DFT results

| Formula | Space group | System | Method | Remark | Result |
|---|---|---|---|---|---|
| reaction IrCp(CO)2(g) + 1/2 CH3CH2OH(g) → Ir(s) + CpH(g) + 1/2 CH3CHO(g) + 2 CO(g) | - | - | r²SCAN+rVV10//rev-vdW-DF2 | this method missed its lab check, putting depositions too far uphill | electronic reaction energy 1.80 eV; reaction free energy with each gas at 1 bar (200 °C) 0.21 eV; reaction free energy with each gas at 1 bar (300 °C) -0.08 eV; reaction free energy with each gas at 1 bar (400 °C) -0.36 eV |
| a-SiO<sub>2</sub> (4.1 OH/nm²) | - | tricarbonyl(trimethylenemethane)ruthenium adsorbed on a full inhibitor layer of butanoic acid (bound by nPrCOOH + OH* → C4H7O2* + H2O; 3.4 per nm²), less one molecule per cell,, 1.45 nm² cell, gas at 10 Pa | transition-state theory on ωB97M-V//r²SCAN+rVV10 | not checked against measurements; one patch of a glass that a learned potential made; the slab has a lower form; with estimated vibrations | log10 of the equilibrium fractional coverage by the intact molecule, ignoring reactions (250 °C) -8.1 |
| CuAl2 | I4/mcm | free-standing 0.57 nm thick (110) film, 5 atomic layers, both faces Al-terminated and cut 1.35 Å above the next Al layer, with 4.9 F atoms/nm² adsorbed in an ordered layer on the top face, 300 K, current along [001] | r2SCAN meta-GGA | not checked against measurements | ballistic conductance per width (Fermi level shifted by -0.2 eV) 3.37 G₀/nm; ballistic conductance per width (Fermi level shifted by -0.1 eV) 4.05 G₀/nm; ballistic conductance per width (Fermi level shifted by +0.1 eV) 4.36 G₀/nm; ballistic conductance per width (Fermi level shifted by +0.2 eV) 3.62 G₀/nm |
| gaseous Zr(NH2)3(NMe2)⁻ | - | doublet, anion of: triamido(dimethylamido)zirconium | ωB97X-D3(BJ) | more diffuse functions might bind the anion more; the ion is at best metastable | highest Hirshfeld spin population on one amido ligand 0.08; Hirshfeld spin population on the dimethylamido ligand 0.09 |
| NMe3 adsorbed on Ru(0001), with a quarter layer of O in hcp hollows (2×2) | - | coverage 0.99 per nm², intact | rev-vdW-DF2 | not checked against measurements | adsorption energy (negative if bound) -1.29 eV |
| wurtzite GaN | P63mc | P on N's site next to interstitial F, charge 0, spin 1/2, about Cs symmetry, nucleus: N with 4 Ga at 1.93 to 1.98 Å, 3.19 Å from the atom with the most spin | r²SCAN on HSE06 geometries | this charge is never the stable one | net spin on the atom (in its Voronoi cell) 0.095 electrons |
| amorphous In-Ga-Zn oxide (In:Ga:Zn = 10:1:1) | - | In atom (bonded to 5 O and 1 H; to 6 O without the defect; 2.15 Å from the defect) at interstitial H (charge -1; as H on metal; nearest metals In at 1.8 Å, In at 2.1 Å, In at 2.9 Å, In at 2.9 Å and In at 3.2 Å) | r2SCAN meta-GGA | not checked against measurements; a learned potential made the glass; usually not the lowest form at this charge; without the cell's charged background, about 0.2 eV higher per unit of positive charge; with the core hole its sign may differ | initial-state In 1s binding-energy shift (relative to its element's mean in the defect-free film) -0.14 eV; initial-state In 1s binding-energy shift (relative to the same atom without the defect) -0.10 eV |
| β-Si<sub>3</sub>N<sub>4</sub> | P6<sub>3</sub>/m, #176 | Ag<sub>i</sub> center, net spin 0 μB at charge -1 and 1 μB at charge -2 | HSE06 hybrid DFT | one charge is never the lowest (negative U); such values missed their lab check | relaxation energy (charge -1, from the geometry of charge -2) 1.44 eV; Huang Rhys factor (charge -1, from the geometry of charge -2) 35; effective phonon energy (charge -1, along the -1/-2 configuration coordinate) 37 meV; effective phonon energy (charge -2, along the -1/-2 configuration coordinate) 45 meV; emission width at 0 K (hole capture at charge -2) 0.43 eV |
| amorphous mixed oxide of indium, gallium and zinc in the atomic proportions 5:1:3 | - | O atom (bonded to 1 In, 1 Ga and 1 Zn; 2.44 Å from the defect) at interstitial H (charge +1; as a hydroxyl; nearest metals Zn at 2.3 Å, In at 2.6 Å, In at 2.7 Å, In at 2.7 Å and Zn at 3.0 Å) | HSE06 on r²SCAN geometries | such values missed their lab check; a learned potential made the glass | quadrupole coupling C_Q of ¹⁷O 4.89 MHz |
| Al<sub>2</sub>O<sub>3</sub>(0001) (α phase, clean surface) | - | surface Al atom (bonded to 3 O, and to I of the adsorbate; 0.5 Å above the adsorbate-free surface's top heavy atom) beside reacted TiI4 (split into I3Ti (on Al and O) and I (on Al)), coverage 0.73 per nm² | PBEsol ΔSCF on r²SCAN+rVV10 geometries | its lab check passed, but had no case like this; other products may be lower | core-level Al 2p3/2 binding-energy shift (relative to the substrate's own line) -0.80 eV |
| bcc W(100) with one surface W vacancy per cell | - | 161 Å² surface cell | PBEsol + Boltzmann transport | the same calculation in r2SCAN missed its lab check; the bare face reconstructs in this cell | diffuseness 1 - p of electron scattering (share of drift momentum lost, 0 if specular) 0.660; added resistivity times thickness per surface of a thick film 11.42 μΩ cm nm; diffuse-scattering cross-section per defect 28.9 Å²; rise in resistivity times thickness over the clean surface's, scaled to one defect per nm² 5.00 μΩ cm nm |
| 2H-MoSe<sub>2</sub> | - | Ru<sub>i</sub> center | DD-RSH-CAM | a lower state may be missing; this method missed its lab check | highest stable charge 2 e |
| diamond cubic Si | - | nearest-neighbor B<sub>Si</sub>–Co<sub>i</sub> pair, charge 0, spin 1, about C3v symmetry, nucleus: Si with 4 Si at 2.35 to 2.36 Å, 4.54 Å from the atom with the most spin, mean of 3 alike | r²SCAN on HSE06 geometries | the isotropic part lacks core polarization | isotropic ²⁹Si hyperfine coupling a -4.12 MHz; axial ²⁹Si hyperfine coupling b (A∥ = a + 2b) -0.60 MHz |
| oxygen vacancy (V_O) in amorphous gallium zinc oxide with Ga:Zn = 1:1 | - | mean over sites | HISS | a learned potential made the glass; not checked against measurements | transition level below conduction band (+2/0) 0.73 eV; transition level below conduction band (+2/0, after any downhill hop at each charge) 0.50 eV; transition level below conduction band (+2/0, with both charges kept at one site) 0.98 eV |
| Ia-3 phase of In<sub>2</sub>O<sub>3</sub> in which molybdenum substitutes for 6.25% of the indium atoms (1.9×10²¹ dopants per cm³) | - | periodic array of neutral dopants, site beside 6 O, at the undoped r2SCAN lattice, site symmetry -3, no spin-orbit coupling | r2SCAN meta-GGA | not checked against measurements; another form is close in energy, and other methods may prefer it; dopant states pin the Fermi level, so the carrier count is an estimate | Fermi level above the conduction band edge 0.528 eV |
| B occupying Si sites at the coincidence-lattice interface of tetragonal MoSi<sub>2</sub>(110) against Ta-terminated TaN(0001) (WC structure) | - | one solute atom per 0.71 nm², matched at 4:9 surface cells, rotated by 0.1°, TaN strained by 2.8% and 2.5% | RPBE | the same calculation in r2SCAN missed its lab check; an idealized interface, with no sites tried inside the TaN; the conductor would break within itself first | Rice-Wang change in the work of separation per solute atom (negative if embrittling) (solute on the MoSi2 fracture surface) 0.80 eV |